Crystal & Space group & Case & Functional & Calculated smallest direct gap [eV] \\
\hline
Ca$_3$PbF$_8$ & Pm$\bar{3}$m & (001) in-plane biaxial strain of +0.8% & r2SCAN & 6.020 \\